HSE06 hybrid DFT predicts that a regular Si-Si bond with added H and Cl near the interface of SiO2 on Si0.75Ge0.25(001) strained to Si (1.6 Å into the Si0.75Ge0.25 from interface 1) (remark: one site in one model; not checked against measurements) has a passivation reaction energy (negative if exothermic) exchanging atoms with H2 molecules and Cl2 molecules (Fermi level at mid-gap of Si0.75Ge0.25) of -0.10 eV and a passivation reaction energy (negative if exothermic) from HCl (Fermi level at mid-gap of Si0.75Ge0.25) of 0.88 eV.